{"compound": "BiRhSb", "space_group": "P21/c", "method": "r2SCAN", "average partial charge on rhodium by Bader partitioning [e]": -0.58, "average partial charge on bismuth by Bader partitioning [e]": 0.27, "average partial charge on antimony by Bader partitioning [e]": 0.31}